Calculated properties

wurtzite AlN in P63mc, Ni on Al's site, charge -1, spin 1, about Cs symmetry, nucleus: Al with 4 N at 1.84 to 1.91 Å, 3.09 Å from the atom with the most spin, mean of 2 alike by HSE06 → ²⁷Al nuclear quadrupole coupling constant (NQCC) -4.55 MHz, electric field gradient asymmetry parameter 0.40, Voronoi spin population of the atom 0.003 electrons, spin-up minus spin-down s occupation in the atom's PAW sphere 0.001 electrons, site-projected net spin of p character (PAW sphere) 0.001 electrons, d-orbital spin population in the atom's PAW sphere 0.001 electrons
alpha-aluminum(III) oxide in R-3c, Rh interstitial (Rh_i), charge +1, spin 1, about S6 symmetry, nucleus: Al with 6 O at 1.82 to 2.09 Å and 1 Rh at 2.24 Å, 2.24 Å from the atom with the most spin, mean of 2 alike by DD-PBE0 on HSE06 geometries → ²⁷Al nuclear quadrupole coupling constant (NQCC) -5.38 MHz, Voronoi spin population of the atom -0.013 electrons